Calculations on AcCmV₂O₈ (I4̄m2, no. 119) with DFT-r2SCAN yield an energy above the hull (EAH) of 19 meV per atom, a cohesive energy per atom of 6.49 eV/atom, a density of 6.37 g/cm3, a net magnetic moment of 7 μB per formula unit and a formation energy with SOC of -3.204 eV/atom. With DFT-r2SCAN, we obtain for GaAu (Pnma, no. 62) an unscreened plasma frequency of 6.34 eV, an rms Fermi velocity ⟨v_F²⟩^(1/2) of 10.6 ×10⁵ m/s, a λ × ρ0 of 13.8 ×10⁻¹⁶ Ω m², a minimum plasma frequency of 5.32 eV, a largest principal plasma frequency of 7.36 eV and a best-axis ρλ of 10.5 ×10⁻¹⁶ Ω m².